{"formula": "A15 PtV₃", "case": "Co on the Pt site, substituted fraction x = 1/8", "xc": "AM05", "electronic density of states near the Fermi level (within about 0.4 eV) [states/eV per atom]": 1.260}
{"formula": "titanium molybdenum telluride TiMo₃Te₈", "sg": "Pmm2", "xc": "LDA", "electronic density of states near the Fermi level (within about 0.4 eV) [states/eV per atom]": 0.457}